| formula | symmetry | method | remark | magnetic moment per atom [μB/atom] |
|---|---|---|---|---|
| CuBi | Pmma | r2SCAN+rVV10 | - | 0.0 |
| ordered Mg0.5Zn0.5S | Cmmm | DFT-HSE06 | - | 0.0 |
| Na2VO3 | Cmc2_1 | r2SCAN+U | the magnetic order is undecided | 0.2 |
| ScHfTiN3 | P3m1 | DFT-r2SCAN | - | 0.0 |
| CoGe2 | Fm-3m | DFT-r2SCAN | - | 0.0 |
| Cu2Si3B2S10 | C222 | DFT-r2SCAN | - | 0.0 |
| CaCu2SnO4 | C2/m | DFT-r2SCAN | - | 0.0 |
| Li2YScC2 | R3m | HSEsol | - | 0.0 |
| LaY3Ge3 | R3c | HSEsol | - | 0.0 |
| CaPb2BiAuS5 | Cm | rev-vdW-DF2 | - | 0.0 |
| Zr3N2 | R-3m | DFT-PBEsol | - | 0.0 |
| NaDyF4 | Pnma | DFT-r2SCAN | 4f moments left out | 0.0 |
| La3Ni2B2N3 | I4/mmm | DFT-r2SCAN | - | 0.0 |
| Cs6CdPb8 | Pa-3 | r2SCAN+rVV10 | - | 0.0 |
| YHF | P4/nmm | rev-vdW-DF2 | - | 0.0 |
| LaN | Imm2 | r2SCANh | - | 0.0 |